When the W_V defect in Cd2InVAs4 (I-4, #82) (1 out of 4) is calculated with vdW-DF3-opt2, the DOS within ~0.4 eV of EF is 0.283 states/eV per atom.
When Cu3ZnF8 (Cm) is calculated with DFT-PBEsol, the cell parameter a is 13.10 Å, the b-axis lattice constant is 3.894 Å and the lattice constant c is 6.554 Å.
When a neutral H interstitial in Ti6Bi2N (P-3m1) (27-atom cell) is calculated with HSE12, the DOS within ~0.4 eV of EF is 0.497 states/eV per atom.
We ran DFT (r2SCAN) on W substituting for Ni in NiSi2 (Fm-3m) (1 in 16) and found that its ΔE_sub is 1.95 eV.
We ran AM05 on the V_Al⁰ defect (next to 4 As) in Al3As2Sb (P63mc, #186) (simulation box of 48 atoms) (remark: doubtful: the moment doesn't fit the electron count, so bands are partly filled on this k-mesh) and found that its total magnetic moment per cell is 0.778 μ_B and its maximum local spin moment is 0.168 μ_B.
When BaSrRu2Te2O12 (C2) is calculated with PBEsol+DMFT, the largest screened d-shell local moment in the paramagnetic phase is 1.713 μ_B and the maximum instantaneous local moment of a d shell is 2.069 μ_B.
When Mo3SeS3Te2 (Cm, #8) is calculated with r2SCAN+rVV10, the E_f is -0.72 eV/atom.
When Pt2NiPdAu2Ga2 (P4mm, #99) is calculated with HSE12s, the theoretical Eg is 0.00 eV.
We ran DFT (r2SCAN) on RhCo5Ni2 (Pmmn, #59) (remark: doubtful: it includes the strain energy of another functional's geometry) and found that its E_f is -0.03 eV/atom.
We ran HISS on a (110) film of Ir5CoAl4 (about 8 Å thick, with Ni for the outermost Co) and found that its theoretical Eg is 0.00 eV.
When the Sb_Hf defect in SrHfO3 (strontium hafnium oxide) (R-3c, #167) (1 out of 6) is calculated with DFT (r2SCAN), the ΔE_sub is 8.22 eV.
We ran rev-vdW-DF2 on a 2D form of Sn3GeS4Se4 and found that its E_vac − E_VBM is 6.14 eV.